DFT results

At the r2SCAN+rVV10 level, the band of the antisymmetric C-H stretch of CH3 bonded to N (the lower in wavenumber of 2 such; 3 modes per cell) at the reacting site after the step O-Hf(C5H5)(NMe2)2* → O-HfH(C5H5)(NMe2)* + MeN=CH2 (earlier: HfCp(NMe2)3 binds at O-H and loses NMe2 as HNMe2) on (101) surface of α-cristobalite SiO2 with 4.9 Q³ silanols/nm² (slab model with a cell area of 1.6 nm²) (remark: the product may have lower forms) shows a mean length of the stretching bonds of 1.099 Å and a Cartesian force constant between the bond's two atoms (along the bond) of 28.2 eV/Å².
According to rev-vdW-DF2, the band of the antisymmetric Si-H stretch of SiH3 bonded to Si (one mode per cell) at the reacting site before the step SiH3* → SiH* + H2(g) (at two bonded surface atoms (Si-SiH3 and Si-H)) on otherwise H-terminated Si(110) (slab model with a cell area of 1.3 nm²) has a mean length of the stretching bonds of 1.499 Å.